Computed values

Li2CuTaSe2S2 (space group Fmm2) / DFT (LDA) / theoretical VBM–CBM gap 0.9 eV
F6Na2Tc (space group P-3m1) / DFT-r2SCAN / theoretical VBM–CBM gap 0.0 eV
Pd5Sr (space group F-43m) / HISS / theoretical VBM–CBM gap 0.0 eV
Se3Y2 (space group R-3) / DFT-HSE06 / theoretical VBM–CBM gap 2.7 eV
C10H12N2O8Se2 (space group P-1), on the lattice of C10H12N2O8S2 / MS2 / theoretical VBM–CBM gap 4.1 eV
Hf3NSb (space group Pm-3m) / TM / theoretical VBM–CBM gap 0.0 eV
Al3Ga2P5 (space group Cm) / r2SCAN0 / theoretical VBM–CBM gap 3.1 eV
AlGa4InP6 (space group Pmm2) / B3PW91 / theoretical VBM–CBM gap 2.7 eV